Formula & Symmetry & System & Functional & Result \\
\hline
Li$_2$SnO$_3$ & Cmmm & ε_[100] = +2.4%, uniaxial & PET-OMat-S (machine-learned potential) & volume 10.9 A^3/atom \\
TiTa$_2$Mo & Fm$\bar{3}$m & at the lattice parameters of TiV$_2$Mo & HSE06 & computed E$_{gap}$ 0.00 eV \\